DFT results

CdZnO2 [P2], Al-on-Zn substitution (site 2 of 2), substituted fraction x = 1/6 by hybrid DFT (HSE06) (remark: doubtful: it includes the strain energy of another functional's geometry) → substitution energy -3.6 eV
TiIrZnGa [F-43m], Sn-on-Ga substitution, substituted fraction x = 1/8 by WC (remark: doubtful: it includes the strain energy of another functional's geometry) → substitution energy 1.0 eV
Nb2WMo4 [R3m], V substituting for Mo (next to 4 Mo and 4 Nb), 1 in 16 by DFT-PBEsol → substitution energy 0.0 eV
LaVO4 [P21/c], Ti substituting for V, 1 in 4 by DFT-PBEsol (remark: doubtful: two programs disagree under PBEsol) → substitution energy 1.4 eV
wurtz-stannite Cu2HgSiS4, In-on-Hg substitution, substituted fraction x = 1/4 by hybrid DFT (HSE06) (remark: doubtful: it includes the strain energy of another functional's geometry) → substitution energy 0.3 eV
CaCu3S3 [R-3], Ba-on-Ca substitution, substituted fraction x = 1/8 by SevenNet-l3i5 (machine-learned potential) → substitution energy 0.5 eV
KAgSe [P4/nmm], Au-on-Ag substitution, substituted fraction x = 1/8 by r²SCAN+SOC → substitution energy 0.4 eV
InSb-I, Al-on-In substitution, substituted fraction x = 1/16 by DFT-PBEsol → substitution energy 0.0 eV
CdAs4 [P21/c], Se-on-As substitution (4-fold site), substituted fraction x = 1/24 by DFT-PBEsol → substitution energy 0.1 eV
Zr4N [Pm-3m], C substituting for N, 1 in 8 by DFT-PBEsol → substitution energy 2.5 eV
Pd5Se4 [P21/c], I substituting for Se (site 1 of 2), 1 in 16 by DFT (r2SCAN) → substitution energy 0.6 eV
TaNb2SiC4 [P3m1], B substituting for C (next to 3 Nb and 1 Si), 1 in 16 by PET-OMAD-S (machine-learned potential) → substitution energy 1.0 eV
Hf2Si [I4/mcm], Au-on-Si substitution, substituted fraction x = 1/8 by DFT (LDA) (remark: doubtful: it includes the strain energy of another functional's geometry) → substitution energy 1.8 eV
Ti2Ir3Rh3 [P-6m2], Ta-on-Ti substitution (site 2 of 2), substituted fraction x = 1/6 by DFT (r2SCAN) → substitution energy 0.1 eV
In5GaPSb5 [Cm], Cd-on-In substitution (site 1 of 5), substituted fraction x = 1/15 by N12 → substitution energy 0.4 eV
Ca2CuO3 [Immm], Mg-on-Cu substitution, substituted fraction x = 1/5 by DFT (r2SCAN) → substitution energy -2.7 eV